Calculated properties

P-6m2 WN(10-12) on P-3m1 CaMg2Sb2(0001) was studied in r2SCAN+rVV10 with HSE06 band edges (remark: this method failed a lab check: a barrier's change between two metals on one substrate), where its electron injection barrier equals 0.17 eV and its hole injection barrier equals 1.00 eV.
the Ta2C–H-terminated diamond(110) interface was studied in r²SCAN, where its interface energy per unit area equals 1.73 J m-2.
Within r²SCAN, the ZrGe–3C-SiC(100) interface is found to have an interface energy per unit area of 1.81 J m-2.
a Hf3Al3C5(0001) (P63/mmc)/La2O3(0001) (P-3m1) stack was studied in r2SCAN+rVV10 with HSE06 band edges (remark: this method failed a lab check: a barrier's change between two metals on one substrate), where its electron injection barrier equals 0.41 eV and its hole injection barrier equals 4.86 eV.
Mg(0001) (P63/mmc) on a CuAlTe2(110) (I-42d) substrate was studied in r2SCAN+rVV10 (remark: this method failed a lab check: work of separation), where its separation work equals 0.71 J m-2.
the ZrSi–Si(110) interface, with As segregation was studied in r²SCAN, where its interface energy per unit area equals 1.28 J m-2.
VTc(100) (Pm-3m) on a LaZn5(11-21) (P6/mmm) substrate was studied in r2SCAN+rVV10, where its separation work equals 3.74 J m-2, its minimum interfacial distance equals 2.57 Å and its contact potential difference Φ(VTc) − Φ(LaZn5) equals 0.26 eV.
W(110) in contact with LaGaO3(100) (orthorhombic perovskite structure) was studied in r2SCAN+rVV10 with HSE06 band edges (remark: the interface didn't stay intact), where its electron injection barrier equals 1.57 eV.